{"compound": "a-In–Ga–Zn–O with cation ratio In:Ga:Zn = 1:1:4", "system": "O atom (bonded to 1 In, 1 Ga and 2 Zn; 3.95 Å from the defect) at an O vacancy (charge +2; the missing O was bonded to 1 In, 1 Ga and 2 Zn; nearest metals Zn at 2.1 Å, Zn at 2.3 Å, Ga at 2.3 Å, In at 2.6 Å and Ga at 2.9 Å)", "method": "r²SCAN", "remark": "not checked against measurements; a learned potential made the glass; without the cell's charged background, about 0.2 eV higher per unit of positive charge; with the core hole its sign may differ", "initial-state oxygen 1s core-electron binding energy minus its mean value in the film without defects [eV]": 0.62, "initial-state contribution to the O 1s binding energy shift, referenced to the same atom with no defect present [eV]": 0.69}
{"compound": "an O vacancy with added H near the interface of orthorhombic HfO2(100) on amorphous SiO2", "system": "0.3 Å into the orthorhombic HfO2 from interface 1", "method": "HISS", "remark": "one site in one model; a metastable level in HSE06; the passivant doesn't stay bonded at the defect; its depth differs with its charge; the same calculation in HSE06 missed its lab check", "Fermi energy, from the orthorhombic HfO₂ VBM, at which charge states +3 and +2 are equally stable [eV]": 5.69, "Fermi energy, from the orthorhombic HfO₂ VBM, at which charge states +2 and +1 are equally stable [eV]": 2.38, "Fermi energy, from the orthorhombic HfO₂ VBM, at which charge states +1 and 0 are equally stable [eV]": 5.73}
{"compound": "reaction Ni(iPr-dad)2* → Ni(iPr-dad)* + iPr-dad* on Al/Ni-terminated NiAl(110) precovered with 7.3 CH3 per nm²", "system": "1.64 nm² cell, iPr-dad: 1,4-diisopropyl-1,4-diazabutadiene", "method": "RPBE//rev-vdW-DF2", "remark": "the clean surface's value is doubtful", "ΔEa,app (covered − clean), with gas-phase reference states [eV]": 1.11}
{"compound": "monoclinic HfO₂(1̄11) hydroxylated to 2.3 bridged and 2.3 terminal OH groups/nm²", "system": "surface O atom (bonded to 2 Hf, and to S of the adsorbate; accepting an H bond from O; 0.5 Å below the adsorbate-free surface's top heavy atom) beside reacted SF4 (split into F3S (on O) and F (on Hf)), coverage 0.76 per nm²", "method": "r2SCAN+rVV10", "remark": "other products may be lower", "shortest O-Hf bond distance [Å]": 2.18, "distance from O to its farthest bonded Hf neighbor [Å]": 2.31, "O(surface)-S(adsorbate) bond distance [Å]": 1.73, "H···A hydrogen-bond length (accepted from O) [Å]": 1.80}